Benchmark for alpha-K2CO3

Lattice constant c. Calculations give 7.135 Å with PBE and 6.803 Å with r2SCAN. In the lab it is 7.31 Å (α, 823 K).

Lattice constant a. Calculations give 5.741 Å with r2SCAN and 5.787 Å with PBE. In the lab it is 5.66 Å (α, 773 K) and 5.7 Å (α, 823 K).